Computed values

- Rb2NaP [P6_3/mmc, no. 194], +0.75% (0001) biaxial strain: r²SCAN strain energy Es 0.421 meV per atom, average in-plane stress (tensile positive) 0.265 GPa